Bi<sub>2</sub>Te<sub>3</sub> [Cm] / HSE06+D3(BJ) / theoretical E<sub>gap</sub> 0.72 eV [experiment: Bi2Te3 (rhombohedral, R-3m): band gap 0.14 eV]
Mg<sub>6</sub>MnGa<sub>2</sub> [P-62m] / PBEsol (remark: not the ground state) / theoretical E<sub>gap</sub> 0.00 eV
tetragonal SrHfO<sub>3</sub> [I4/mcm] / MS-B86bl / theoretical E<sub>gap</sub> 4.29 eV [experiment: SrHfO3 (cubic perovskite, Pm-3m): band gap 6.1 eV]
MgLa3Al [Cmcm], (001) surface, 10.9 Å film / HSE12 / theoretical E<sub>gap</sub> 0.00 eV
Ti<sub>3</sub>TaMn<sub>2</sub>(101) [P4/mmm], 11.3 Å thick / r²SCAN / theoretical E<sub>gap</sub> 0.00 eV
TaGe(001) [P2<sub>1</sub>3], 7.6 Å thick / HSE06 / theoretical E<sub>gap</sub> 0.00 eV
Pt<sub>3</sub>O<sub>4</sub>(111) [Pm-3n], 6.4 Å thick / SOGGA / theoretical E<sub>gap</sub> 0.00 eV
Cs<sub>3</sub>AuGe<sub>4</sub>(100) [Pmmn], 7.1 Å thick / HSE06 / theoretical E<sub>gap</sub> 1.12 eV